Calculated properties

4H-SnS2 (space group P63mc), sheet, 3 layers
functional: PBE+D3(BJ)
mean nearest-neighbour (NN) spacing: 2.583 Å
thickness between the outermost atoms: 14.66 Å
mean interlayer spacing ⟨d⟩: 5.848 Å

ordered TaS0.5Se1.5 (space group Pm, #6), atomically thin sheet, 2-layer-thick film
functional: PBE+D3(BJ)
mean nearest-neighbour (NN) spacing: 2.527 Å
thickness between the outermost atoms: 9.666 Å
mean interlayer spacing ⟨d⟩: 6.244 Å

TiVO4 (titanium vanadium oxide) (space group Pmn2_1, #31), (100) surface, 8.7 Å thick layer
functional: DFT-PBE
mean nearest-neighbour (NN) spacing: 1.792 Å
distance between the top and bottom atomic planes of the slab: 7.582 Å
minimum interatomic distance: 1.749 Å

cubic RuTe2(001) surface, 6.4 Å thick layer
functional: DFT-r2SCAN
mean nearest-neighbour (NN) spacing: 2.574 Å
distance between the top and bottom atomic planes of the slab: 4.774 Å
minimum interatomic distance: 2.559 Å

TiNiGe (space group Pnma), (001) surface, 10.6 Å film
functional: DFT-PBEsol
mean nearest-neighbour (NN) spacing: 2.425 Å
distance between the top and bottom atomic planes of the slab: 9.259 Å
minimum interatomic distance: 2.310 Å

WSSe (space group P3m1, #156), atomically thin sheet, 2-layer-thick film
functional: r2SCAN+D3(BJ)
mean nearest-neighbour (NN) spacing: 2.450 Å
thickness between the outermost atoms: 9.541 Å
mean interlayer spacing ⟨d⟩: 6.256 Å

BiSbSe2Te (space group R3m, #160), atomically thin sheet, 2-layer-thick film
functional: PBE+D3(BJ)
mean nearest-neighbour (NN) spacing: 2.903 Å
thickness between the outermost atoms: 16.86 Å
mean interlayer spacing ⟨d⟩: 9.635 Å

Ga3SbS4 (space group I4/mmm), (100) surface, 10.8 Å film
functional: DFT-PBEsol
mean nearest-neighbour (NN) spacing: 2.541 Å
distance between the top and bottom atomic planes of the slab: 8.066 Å
minimum interatomic distance: 2.512 Å

CuSn4 (space group Ccce), (110) surface, 8.3 Å film
functional: DFT-PBEsol
mean nearest-neighbour (NN) spacing: 2.653 Å
distance between the top and bottom atomic planes of the slab: 7.118 Å
minimum interatomic distance: 2.627 Å

LaNdO3 (lanthanum neodymium oxide) (space group P3m1, #156), (11-20) surface, 3.8 Å thick layer
functional: DFT (LDA)
mean nearest-neighbour (NN) spacing: 2.184 Å
distance between the top and bottom atomic planes of the slab: 2.116 Å
minimum interatomic distance: 2.149 Å

NaAlGe (sodium aluminum germanide) (space group P4/nmm, #129), (100) surface, 6.2 Å thick layer
functional: DFT-PBEsol
mean nearest-neighbour (NN) spacing: 2.734 Å
distance between the top and bottom atomic planes of the slab: 4.513 Å
minimum interatomic distance: 2.484 Å

InBAs2 (space group R3m), (11-20) surface, 5.7 Å film
functional: DFT (LDA)
mean nearest-neighbour (NN) spacing: 2.127 Å
distance between the top and bottom atomic planes of the slab: 4.497 Å
minimum interatomic distance: 1.779 Å